Simulation summary

Within PBEsol + Kubo-Greenwood, Li randomly substituted for Al in lithium aluminide (Fd-3m, no. 227) (concentration 12% on the aluminum sublattice, 6.2 per 100 sites overall, frozen ions, orientationally averaged) (remark: not checked against measurements; over 15% unsure, as the sampled cells differ) is found to have a residual (zero-temperature) resistivity of 67.2 μΩ-cm and a ρ_res/c (c = defect concentration) of 11 μΩ cm per % of sites.
Within binary-encounter-Bethe (BEB) theory on Hartree-Fock orbitals with an ωB97M-V threshold, gaseous InCl2(NMe3) (name: dichloro(trimethylamine)indium) (remark: not checked against measurements) is found to have a k_ion (Maxwellian electrons, k_BT = 2 eV) of 6e-16 m³/s, a k_ion (Maxwellian electrons, k_BT = 3 eV) of 4.3e-15 m³/s, a k_ion (Maxwellian electrons, k_BT = 5 eV) of 2.7e-14 m³/s and a k_ion (Maxwellian electrons, k_BT = 10 eV) of 1.4e-13 m³/s.
Within r2SCAN+rVV10//rev-vdW-DF2, SiI₃OCH(CH₃)₂* decomposition to SiI₂OCH(CH₃)₂* + I* on the Si termination of C49-TiSi₂(021) in the a < c < b cell setting (remark: not checked against measurements) is found to have an energy of reaction with all species adsorbed separately of -1.68 eV.
The reaction [C4H11O3P]* + Ru(chd)(CO)3 → [C4H11O3P]Ru(chd)(CO)2* + CO (Ru(chd)(CO)3 = tricarbonyl(1,3-cyclohexadiene)ruthenium) at a full inhibitor layer of butylphosphonic acid (bound by BuPO3H2 → PC4H10O3* + ½ H2; 5.7 per nm²) on clean Ru(0001) (1.57 nm² surface unit cell, gas-phase pressure of 10 Pa) was studied in transition-state theory on optB88-vdW//r2SCAN+rVV10 (remark: not checked against measurements; from a constrained structure, not a true saddle; the final products' energy is unknown; the reference layer relaxed to a lower form; with estimated vibrations), where its lg(r_net / s⁻¹) per site, competing pathways excluded, T = 150 °C equals -88.2, its lg(r_net / s⁻¹) per site, competing pathways excluded, T = 250 °C equals -72.1 and its lg(r_net / s⁻¹) per site, competing pathways excluded, T = 350 °C equals -61.1.
Within LAK on r2SCAN geometries, an O atom (bonded to 1 In, 1 Ga and 2 Zn at 1.92 to 2.18 Å) in InGaZnO₄ (amorphous) (defect-free, melt-quenched sample 8) (remark: such values missed their lab check; a learned potential made the glass) is found to have a ¹⁷O quadrupolar coupling constant C_Q of 3.05 MHz.
Within r2SCAN+rVV10, the reaction Si-F + HCl → Si-Cl + HF of one molecule with one Si-F bond in fluorosilicate glass (SiOF) with 7% F (modelled as Si36F8O68) (at one 1.58 Å bond picked for a low transition state, with the attacked Si bonded to F at 1.58, O at 1.61, O at 1.61 and O at 1.61 Å, and the leaving F to 1 Si, in the product) (remark: the glass is a bond-switching model) is found to have a r(Si_attacked–Cl_molecule) of 2.01 Å.
An oxygen–titanium divacancy (V_O–V_Ti) in tetragonal strontium titanate (charge -2, on the O site with 2 Ti at 1.96 Å and 4 Sr at 2.67 to 2.85 Å) was studied in r2SCAN meta-GGA (remark: such values missed their lab check), where its O 1s initial-state CLS (binding-energy scale, perfect-crystal reference) of one atom at a distance of 3.4 Å from the defect centre equals 0.10 eV and its O 1s initial-state CLS (binding-energy scale, perfect-crystal reference) of one atom at a distance of 4.8 Å from the defect centre equals 0.77 eV.
Within a collision-limit estimate on ωB97M-V//PBE0-D3(BJ), the gas-phase reaction [LaBr3]2 → 2 LaBr3 (remark: not checked against measurements) is found to have an upper limit of log10 k∞ (k∞ in s⁻¹) at 200 °C of -3.3, an upper limit of log10 k∞ (k∞ in s⁻¹) at 300 °C of 0.6 and an upper limit of log10 k∞ (k∞ in s⁻¹) at 400 °C of 3.3.
Within r2SCAN+rVV10, Pca2_1 ZrO₂:(La,Al) with 3.12% La and 3.12% Al on the cation sublattice and 1.56% charge-compensating V_O on the O sublattice (σ = 0, Zr₃₀LaAlO₆₃ SQS (one configuration), homogeneous P reversal through P4_2/nmc) is found to have a V‡ per cation site of 34.21 Å3 and a calculated E_gap (at the transition state) of 3.99 eV.
Within r2SCAN meta-GGA, a vacancy–H defect pair (V_Ge–Hᵢ) in rutile germanium dioxide (P4₂/mnm, no. 136) (q = -3) (remark: such values missed their lab check) is found to have an O 1s initial-state CLS (binding-energy scale, perfect-crystal reference) of one atom at a distance of 1.4 Å from the defect centre of -0.66 eV, an O 1s initial-state CLS (binding-energy scale, perfect-crystal reference) of one atom at a distance of 1.9 Å from the defect centre of -2.54 eV, an O 1s initial-state CLS (binding-energy scale, perfect-crystal reference) of one atom at a distance of 2.0 Å from the defect centre of -2.30 eV, an O 1s binding energy shift from the defect-free crystal in the initial-state approximation, for one atom 2.1 Å from the defect centre (lower value of 2 site types at this distance) of -2.56 eV, an O 1s BE(defective) − BE(pristine), initial state only, single atom, higher-valued of 2 kinds of site at 2.1 Å from the defect centre of -2.32 eV and an O 1s initial-state CLS (binding-energy scale, perfect-crystal reference) of one atom at a distance of 2.5 Å from the defect centre of -2.79 eV.
Within RPBE, a Si dangling bond (backed by three C) near the interface of SiO2 on the polar faces of 4H-SiC (0.8 Å into the 4H-SiC from interface 1, the Si face, (0001), of 4H-SiC against SiO2, total charge 0, reaction: Si-H + HF → Si-F + H2) (remark: one path at one site in one model; not checked against measurements) is found to have an activation barrier in the forward direction of 1.39 eV, a reverse barrier of 1.84 eV and an energy difference between final and initial states, E_f − E_i of -0.45 eV.
Within r2SCAN meta-GGA, a B–vacancy defect pair (B_Si–V_C) in 4H-silicon carbide (P6₃mc, no. 186) (lowest-energy structure taken separately for each charge) (remark: not checked against measurements) is found to have a minimum principal component of the elastic dipole tensor for q = 0 (positive = expansive) of -21.3 eV, a second-largest principal component of the elastic dipole tensor for charge state 0 (positive if the defect expands the lattice) of -6.1 eV and a highest principal component of the elastic dipole tensor, P_max (charge state 0, positive for expansion of the host) of 0.5 eV.